Simulation summary

In<sub>8</sub>P<sub>3</sub>As<sub>4</sub>Sb (space group R3m, No. 160), point defect V<sub>In</sub><sup>×</sup> (site 8 of 8), pure-element reservoirs, 48-atom supercell by r2SCAN+rVV10 (remark: doubtful: it includes the strain energy of another functional's geometry) => energy of formation 4.5 eV